Computed values

At the PBEsol on r2SCAN+rVV10 geometries level, rutile-phase TiO2 with 1 substitutional Sn on the Ti sublattice per 8-formula-unit supercell (coherent (110) epilayer on IrO2, space group P1, axes referred to the ideal rutile cell, a ≤ b) (remark: not checked against measurements) shows an average titanium Born charge along a of 6.21 e, a mean Ti BEC along b of 6.21 e, an avg. Ti Born effective charge (BEC, cc component) of 6.89 e, an average tin Born charge along a of 4.84 e, a mean Sn BEC along b of 4.84 e and an avg. Sn Born effective charge (BEC, cc component) of 5.28 e.
According to PBEsol on r2SCAN+rVV10 geometries, Sr2TiO4 in the Ruddlesden-Popper structure with 1 substitutional Ca on the Sr sublattice per 4-formula-unit cell (stress-free, space group Cm, the ideal Ruddlesden-Popper cell's axes a ≤ b) (remark: not checked against measurements) has an average titanium Born charge along a of 7.01 e, a mean Ti BEC along b of 6.98 e, an avg. Ti Born effective charge (BEC, cc component) of 5.16 e, an average oxygen Born charge along a of -2.94 e, a mean O BEC along b of -2.93 e and an avg. O Born effective charge (BEC, cc component) of -2.65 e.
At the PBEsol on r2SCAN+rVV10 geometries level, anatase TiO2 with 1 Be for Ti and 1 O vacancy in 16 formula units (lowest arrangement found, stress-free, space group P1, the ideal anatase cell's axes a ≤ b) (remark: not checked against measurements) shows an average titanium Born charge along a of 6.28 e, a mean Ti BEC along b of 6.13 e, an avg. Ti Born effective charge (BEC, cc component) of 5.45 e, an average beryllium Born charge along a of 2.66 e, a mean Be BEC along b of 1.74 e and an avg. Be Born effective charge (BEC, cc component) of 2.25 e.